According to HISS, Ca3Ni4In4 (space group I-43m) has a calculated bandgap of 0.00 eV.
According to vdW-DF-C09, a neutral Nb-on-Mo antisite (next to 6 Se) in a sheet of NbMo4SSe9 (30-atom cell, from the pure elements) (remark: doubtful: it includes the strain energy of another functional's geometry) has a formation enthalpy of -0.62 eV.
According to AM05+U, RbMgCrF₆ (space group P312) has a largest local spin magnetic moment μ_spin of 2.960 μ_B.
According to GGA-PBEsol, lead on the tin site (next to 3 Ge and 1 Si) in SnGe₄Si (space group Pm) (site fraction 1/4) has an energy of substitution of 0.68 eV.
According to HSE, a (101)-oriented Y₂Pd₂Ga surface (space group P4/mbm) (t_film = 11.5 Å) has a work function Φ of 3.13 eV.
At the r²SCAN level, Ca₄AgPd₃Zn₂ (space group C2) shows a theoretical density of 5.472 g/cm^3, a mean nearest-neighbour distance of 2.762 Å, an a of 9.844 Å, a b-axis lattice constant of 5.709 Å, a unit-cell parameter c of 8.625 Å and a conventional unit cell angle β of 115.9 °.
According to r²SCAN, silicon on the phosphorus site in Ga₆N₃P₂As (space group C222) (site fraction 1/4) has a total spin magnetic moment of the cell of 0.925 μ_B and a largest local spin magnetic moment μ_spin of 0.177 μ_B.
According to HSE, a (100)-oriented Mg₂TaN₃ surface (space group Cmc2₁) (t_film = 5.1 Å) has a surface energy of 1.28 J/m2.
At the revPBE0 level, a neutral aluminum monovacancy (site 1 of 2) in MgAl₄O₇ (space group C2/c) (48-atom supercell) shows a calculated largest gap near EF of 3.267 eV, a calculated HOMO-LUMO gap of 3.010 eV, a total spin magnetic moment of the cell of 3 μ_B and a largest local spin magnetic moment μ_spin of 0.809 μ_B.
At the GGA-PBEsol level, a neutral native selenium interstitial in BaSc₂Se₄O₁₂ (space group P-1) (38-atom cell, μi = μi(pure element)) shows a formation enthalpy of 2.17 eV.
According to r²SCAN, erbium on the indium site in zinc blende InN (site fraction 1/16) has a total spin magnetic moment of the cell of 3.074 μ_B and a largest local spin magnetic moment μ_spin of 2.969 μ_B.
According to r2SCAN+rVV10, RhAs (space group Pnma) (remark: doubtful: it includes the strain energy of another functional's geometry) has a formation energy of -0.53 eV/atom.